First-principles data

transition-state theory on rev-vdW-DF2//r²SCAN+rVV10 run on amorphous SiO₂ with 4.1 OH per 100 Å² of surface, tricarbonyl(trimethylenemethane)ruthenium adsorbed on a full inhibitor layer of 1,3-diisopropylimidazol-2-ylidene (bound by IiPr + H* → C9H17N2*; 0.7 per nm²), 1.45 nm² cell (remark: not checked against measurements; one patch of a glass that a learned potential made; the slab has a lower form; with estimated vibrations) finished: activation energy for molecular desorption from the Arrhenius equation at 250 °C = 0.49 eV, log10 of the molecular desorption rate constant in s⁻¹ at 150 °C = 11.7, log10 of the molecular desorption rate constant in s⁻¹ at 250 °C = 12.8
transition-state theory on r²SCAN+rVV10 run on amorphous HfO₂ with 6.7 OH per 100 Å² of surface, GaCl3 adsorbed on a full inhibitor layer of (dimethylamino)trimethylsilane (bound by SiMe3(NMe2) + H* → SiC3H9* + C2H7N; 2.5 per nm²), less one molecule per cell,, 1.19 nm² cell (remark: not checked against measurements; one patch of a glass that a learned potential made; with estimated vibrations) finished: activation energy for molecular desorption from the Arrhenius equation at 250 °C = 1.95 eV, lg(A/s⁻¹) for desorption of the undissociated molecule, T = 250 °C = 18.2, log10 of the molecular desorption rate constant in s⁻¹ at 150 °C = -5.0, log10 of the molecular desorption rate constant in s⁻¹ at 250 °C = -0.6, log10 of the molecular desorption rate constant in s⁻¹ at 350 °C = 2.4
transition-state theory on r²SCAN+rVV10 run on bare TiN(100) slab, RuO4 adsorbed on a full inhibitor layer of 2,2,6,6-tetramethyl-3,5-heptanedione (enol) (bound by Hthd → C11H19O2* + ½ H2; 1.7 per nm²), 1.78 nm² cell (remark: not checked against measurements; its electronic state is in doubt; with estimated vibrations) finished: activation energy for molecular desorption from the Arrhenius equation at 250 °C = 6.84 eV, lg(A/s⁻¹) for desorption of the undissociated molecule, T = 250 °C = 17.8, log10 of the molecular desorption rate constant in s⁻¹ at 150 °C = -63.7, log10 of the molecular desorption rate constant in s⁻¹ at 250 °C = -48.1, log10 of the molecular desorption rate constant in s⁻¹ at 350 °C = -37.5
transition-state theory on r²SCAN+rVV10 run on bare Cu(100), (cyclopentadienyl)tris(dimethylamido)hafnium adsorbed, 1.01 nm² cell (remark: crowded by its periodic images; the adsorbed molecule has a nearly broken bond) finished: activation energy for molecular desorption from the Arrhenius equation at 250 °C = 1.87 eV, lg(A/s⁻¹) for desorption of the undissociated molecule, T = 250 °C = 19.2, log10 of the molecular desorption rate constant in s⁻¹ at 150 °C = -3.1, log10 of the molecular desorption rate constant in s⁻¹ at 250 °C = 1.2, log10 of the molecular desorption rate constant in s⁻¹ at 350 °C = 4.1, log10 of the molecular desorption rate constant in s⁻¹ at 450 °C = 6.1